{"compound": "Mg3 Te5 Zn2", "space_group": "I-4m2", "method": "AM05", "mean electronic relative permittivity": 6.718, "long-wavelength refractive index (mean over directions)": 2.592, "birefringence (extraordinary less ordinary index)": -0.057}
{"compound": "Al1 Ta5", "space_group": "Cmmm", "method": "PET-MAD-S 1.6 (machine-learned potential)", "volume [Å³/atom]": 17.6}